| Crystal | Space group | Case | Theory | Remark | Result |
|---|---|---|---|---|---|
| reaction Ni(Cp)* → Ni* + (Cp)* on Ni/Si-terminated NiSi(111) precovered with 10.4 O per nm² | - | 1.16 nm² of surface per periodic cell | rev-vdW-DF2 | this method missed its lab check on clean surfaces' barriers; the layer has a lower arrangement that the search missed; the saddle has no imaginary mode on a rigid slab; the surface itself rearranges; counts from the reactant's rearranged layer; the top may be too high, as its layer is in a higher form than the reactant's; the search may have missed a lower arrangement of the layer; may include a further rebuilding of the surface | ΔEa,app (covered − clean), with gas-phase reference states -0.02 eV |
| Si(100)-2×1 surface saturated with H–Si–Si–OH dimers, all oriented the same way within a row | - | surface Si atom (bonded to H and 2 Si, and to C of the adsorbate; 1.4 Å below the adsorbate-free surface's top heavy atom) beside reacted COS (inserted into a surface Si-Si bond), at a coverage of 0.85/nm² | r2SCAN on r2SCAN+rVV10 geometries | the surface is metastable, as it has a lower form; other products may be lower | ground-state q_Bader(Si) 1.34 e; Si Bader charge (core-hole state, incl. hole charge) 0.08 e |
| sinoite (disilicon dinitride oxide) | - | H_{i}-N_{O} pair, ground-state configuration in each charge state | DD-r2SCAN | the pair may not be bound; not checked against measurements | transition level ε(2-/0) measured from the VBM 6.48 eV; pressure coefficient of ε(0/-2) − EV 33 meV/GPa; pressure derivative of the (0/-2) level depth below the conduction-band minimum 30 meV/GPa |
| clean (111) surface of aluminum | - | C atom (bonded to 2 C and O, and to Al of the surface) of intact adsorbed hexafluoroacetylacetone (enol), at a coverage of 0.91/nm² | PBEsol ΔSCF on r2SCAN+rVV10 geometries | not checked against measurements | core-level C 1s binding-energy shift (relative to C bonded to O and 2 C in gaseous Hhfac, 1.31, 1.36 and 1.52 Å from its heavy neighbours, after adding the adsorbate-free surface's work function) -3.92 eV |
| amorphous Ga-Zn-O with Ga:Zn = 5:1 | - | O atom (neighbours Ga at 1.85 Å (which has 4 O), Ga at 1.92 Å (4 O), Ga at 1.97 Å (4 O); 1.42 Å from the defect) at an O vacancy (charge +2; the missing O was bonded to 3 Ga; nearest metals Ga at 2.0 Å, Ga at 2.2 Å, Ga at 2.2 Å, Ga at 3.1 Å and Ga at 3.6 Å) | LAK ΔSCF on r2SCAN geometries | not checked against measurements; a learned potential made the glass; without the cell's charged background, about 0.2 eV higher per unit of positive charge | EB(O 1s) − ⟨EB(O 1s, defect-free film)⟩ 0.84 eV |
| the gas-phase ion-pair formation e⁻ + AgCl(PMe3) → AgCl⁻ + PMe3⁺ + e⁻ | - | - | CCSD(T)//ωB97X-D3(BJ) | not checked against measurements | reaction threshold energy from thermochemistry at 0 K 8.23 eV |
| rutile titanium dioxide | P42/mnm | Ru_{Ti}, spin state with total moment 2 μB for defect charge 0 and 1 μB for defect charge -1 | r2SCAN | depends on the cell's size; from an extrapolated curve; such barriers missed their lab check, and real ones can be far lower | classical barrier to electron trapping by the defect in charge state 0, from configuration-coordinate curves 0.01 eV |
| monoclinic hafnia | - | Cu_{i}-Sr_{Hf} pair, ground-state configuration in each charge state | r2SCAN | not checked against measurements | relaxation volume in charge state -1 with the Fermi level at the valence band maximum 17.1 Å³; relaxation volume for q = -1, EF at the CBM 16.2 Å³; sensitivity of the defect formation energy to biaxial tensile strain in the (001) plane, charge state -1, electron chemical potential at the VBM -411 meV/%; strain sensitivity of the charged-state formation energy at the VBM, q = -1, uniaxial tensile stress along [100], signed per unit tensile strain -148 meV/% |
| B(C2H4NO2)(OH)2 + C2H5NO2 = B(C2H4NO2)(C2H5NO2)(OH)2 (aqueous) | - | ligand, in any protonation state: glycinate | ωB97M-V/C-PCM//B3LYP-D4 with no outer waters | not checked against measurements, and ωB97M-V/SMD's mean absolute error on binding constants is 9.3 log units | log K value for the reaction at 25 °C -4.3 |
| hydroxylated (0001)-oriented α-Al2O3 slab with 5.1 singly coordinated and 5.1 bridging OH groups per nm² | - | surface O atom (bonded to H and Al, and to Si of the adsorbate; donating an H bond to O; 0.1 Å below the adsorbate-free surface's top heavy atom) beside reacted SiMe3Cl (split into C3H9Si (on O) and Cl (on Al)), at a coverage of 0.73/nm² | r2SCAN ΔSCF on r2SCAN+rVV10 geometries | its lab check passed, but had no case like this; other products may be lower | O 1s core ionization energy (relative to the vacuum level of the surface with no adsorbate, calibrated using one experimental peak) 539.34 eV; XPS chemical shift of O 1s from the substrate component 2.81 eV; initial-state term of ΔEB(O 1s) relative to the substrate line 2.21 eV; O 1s XPS shift due to final-state effects, measured from the substrate's own peak 0.60 eV |
| C dangling bond (backed by three C) with added H near the interface of SiO2 on diamond(111) | - | 0.9 Å into the diamond from interface 2 | HSE06 | one site in one model; a lower structure may be missing; not checked against measurements | passivation reaction energy (negative if exothermic) exchanging atoms with H2 molecules (Fermi level at mid-gap of diamond) -2.23 eV |
| GaN in the flat-layer P6_3/mmc-type hexagonal structure (planarity imposed), with Ca on 12.5% and Sn on 12.5% of cation sites | - | unstressed, disorder represented by a single Ga36Ca6Sn6N48 quasirandom cell | HSE06 on r2SCAN+rVV10 geometries | not checked against measurements | valence band offset relative to the wurtzite phase (anion-aligned) 0.02 eV; ΔEc relative to wurtzite (anion-aligned) 0.12 eV |
| SiI3OCH3* → SiI2OCH3* + I* step on ZrSi2(021) with Si termination and axes c < a < b | - | - | r2SCAN+rVV10//rev-vdW-DF2 | not checked against measurements | reaction energy at infinite separation of the adsorbed species -2.24 eV |
| NH3 attack on an Al(OH)2(H2O)-NHAl(OH)2(H2O) cluster representing AlN with Al–N bond rupture in aqueous medium | - | 1 M etchant, 3 more waters treated explicitly, bond from the metal to the incoming group forms first | ωB97M-V/C-PCM//B3LYP-D4 | this method missed its lab check; the metal has fewer neighbors than in many solids, so may react far more easily than its film; the metal may hold too few waters; ωB97M-V's barriers on metals are below measured ones; forms with a further bridge, which can be much lower, were left out | largest free energy barrier at 25 °C measured from the reactants or any preceding minimum 53.5 kJ mol⁻¹; log10 of the per-bond transition state theory rate in s⁻¹ at 25 °C in 1 M etchant 3.4 |
| CH2CH2I* on F-precovered Ru(0001), 11.8 F nm⁻² | - | 1.02 nm² of surface per periodic cell | rev-vdW-DF2 | - | Bader charge on the adsorbate (net) 0.42 e; adsorption-induced work function change -1.19 eV; highest unscaled harmonic adsorbate frequency ω_max 3091 cm^-1 |
| gas-phase protolysis Pt(MeCp)(CH3)Cl2 + HCl → Pt(MeCp)Cl3 + CH4 | - | - | transition-state theory with Eckart tunneling on ωB97M-V//ωB97X-D3(BJ) | this method missed its lab check on rates | log10 of the fraction of collisions leading to reaction at 100 °C (high-pressure limit) -27.2; log10 of the fraction of collisions leading to reaction at 200 °C (high-pressure limit) -22.4; log10 of the fraction of collisions leading to reaction at 300 °C (high-pressure limit) -19.3; log10 of the fraction of collisions leading to reaction at 400 °C (high-pressure limit) -17.0 |